crystal; case; method; remark; Rh-C distance in the transition state (breaking bond) [Å]; magnitude of the transition state's imaginary frequency (rigid slab) [cm-1]; net Bader charge on the adsorbate in the transition state [e]; zero-point correction to the forward barrier [eV]
reaction Rh(Me-amd)(CO)2* → Rh(Me-amd)(CO)* + CO* on Rh(111) precovered with 23.5 B per nm²; 1.57 nm² cell, Me-amd: N,N'-dimethylacetamidinate; rev-vdW-DF2; "the layer has a lower arrangement that the search missed; the surface itself rearranges; the search may have missed a lower arrangement of the layer"; 3.06; 52; -1.93; -0.10
RhCl(CO)* → RhCl* + CO* over RhAl(110) terminated by Al and Rh, Cl precoverage 4.0 nm⁻²; slab area 1.01 × 10⁻¹⁴ cm² per cell; rev-vdW-DF2; the barrier may be too high, as the path starts above the reactants' lowest state; 2.41; 166; -1.38; -0.03